tetragonal TiPd3Zn2 in P4/mmm by PBEsol => density of states N(E) averaged over approximately EF ± 0.2 eV 0.531 states/eV per atom, electron spin polarization in an energy window around EF -4.15 %, Voigt–Reuss–Hill shear modulus 60.90 GPa, VRH-averaged elastic modulus E 163.0 GPa, C11 244.3 GPa, C12 102.3 GPa
orthorhombic Ca4NAsTe in Cmcm by PET-OMat-S (machine-learned potential) => formation energy per atom -1.26 eV atom⁻¹
rhombohedral Sr2Ir3Rh in R-3m by PET-OMat-S (machine-learned potential) => formation energy per atom -0.26 eV atom⁻¹
cubic HfFeIrZn in F-43m by PBEsol => density of states N(E) averaged over approximately EF ± 0.2 eV 1.098 states/eV per atom, mean magnitude of the group velocity on the Fermi surface 2.078 10⁵ m/s, electron spin polarization in an energy window around EF -73.69 %, highest spin magnetic moment among all atomic sites 0.839 μB
BeHg2Zn2Te5 in R3m by r2SCAN+D3(BJ) => computed minimum direct band gap 0.767 eV
orthorhombic CoNiAgIr in Pmm2, +0.5% uniaxial strain along [010] by PBEsol => density of states N(E) averaged over approximately EF ± 0.2 eV 1.380 states/eV per atom, mean magnitude of the group velocity on the Fermi surface 2.097 10⁵ m/s, electron spin polarization in an energy window around EF -39.01 %, highest spin magnetic moment among all atomic sites 1.661 μB, E_strain 0.211 meV atom⁻¹, uniaxial stress σ (positive in tension) 1.344 GPa
WNiB in Cmcm by BEEF-vdW => density of states N(E) averaged over approximately EF ± 0.2 eV 0.500 states/eV per atom
tetragonal BaZrN2 in P4/nmm by PBEsol => mean atomic volume 17.8 Å^3/atom